{"compound": "Ba2TiSnO6", "space_group": "P4/mmm, no. 123", "system": "-1.5% biaxial strain in the (001) plane", "method": "LDA", "strain energy E_s [meV per atom]": 7.156, "average in-plane normal stress (+ tensile, − compressive) [GPa]": -6.183}